Crystal; Symmetry; Theory; Result
triclinic CaCuIrO5; P-1; r2SCAN+U; "EFG Vzz (Ca) -1.99 ×10²¹ V/m²; quadrupole asymmetry parameter for calcium 0.70; absolute value of eQV_zz/h at the calcium nucleus 1.96 MHz; highest pure quadrupole resonance frequency of calcium 0.399 MHz; EFG Vzz (Cu) -14.6 ×10²¹ V/m²; quadrupole asymmetry parameter for copper 0.25"
tetragonal Zr2CN; P4/mmm; DFT-r2SCAN; "EFG Vzz (C) 0.08 ×10²¹ V/m²; quadrupole asymmetry parameter for carbon 0.00; EFG Vzz (N) -0.38 ×10²¹ V/m²; quadrupole asymmetry parameter for nitrogen 0.00; absolute value of eQV_zz/h at the nitrogen nucleus 0.188 MHz; highest pure quadrupole resonance frequency of nitrogen 0.141 MHz"
C18H18N2O6; P-1; r2SCAN+rVV10; "EFG Vzz (N) -7.96 ×10²¹ V/m²; quadrupole asymmetry parameter for nitrogen 0.28; absolute value of eQV_zz/h at the nitrogen nucleus 3.93 MHz; highest pure quadrupole resonance frequency of nitrogen 3.23 MHz"
hexagonal Y3RhAl3Sn2; P-62m; DFT-r2SCAN; "EFG Vzz (Y) 2.39 ×10²¹ V/m²; quadrupole asymmetry parameter for yttrium 0.12; EFG Vzz (Rh) 2.30 ×10²¹ V/m²; quadrupole asymmetry parameter for rhodium 0.00; EFG Vzz (Al) -2.77 ×10²¹ V/m²; quadrupole asymmetry parameter for aluminum 0.09"
rhombohedral BaNiCuGe; R3m; DFT-r2SCAN; "EFG Vzz (Ba) -19.1 ×10²¹ V/m²; quadrupole asymmetry parameter for barium 0.00; absolute value of eQV_zz/h at the barium nucleus 109 MHz; highest pure quadrupole resonance frequency of barium 54.5 MHz; EFG Vzz (Ni) 2.81 ×10²¹ V/m²; quadrupole asymmetry parameter for nickel 0.00"
orthorhombic MgRhSb; Pnma; DFT-r2SCAN; "EFG Vzz (Mg) -1.54 ×10²¹ V/m²; quadrupole asymmetry parameter for magnesium 0.70; absolute value of eQV_zz/h at the magnesium nucleus 7.39 MHz; highest pure quadrupole resonance frequency of magnesium 2.06 MHz; EFG Vzz (Rh) 6.46 ×10²¹ V/m²; quadrupole asymmetry parameter for rhodium 0.53"
monoclinic RhGe; P21/c; DFT-r2SCAN; "EFG Vzz (Rh) 3.95 ×10²¹ V/m²; quadrupole asymmetry parameter for rhodium 0.74; EFG Vzz (Ge) -8.36 ×10²¹ V/m²; quadrupole asymmetry parameter for germanium 0.82; absolute value of eQV_zz/h at the germanium nucleus 39.6 MHz; highest pure quadrupole resonance frequency of germanium 6.23 MHz"
tetragonal Zn8Al; I4/mmm; DFT-r2SCAN; "EFG Vzz (Al) -2.78 ×10²¹ V/m²; quadrupole asymmetry parameter for aluminum 0.00; absolute value of eQV_zz/h at the aluminum nucleus 9.87 MHz; highest pure quadrupole resonance frequency of aluminum 2.96 MHz"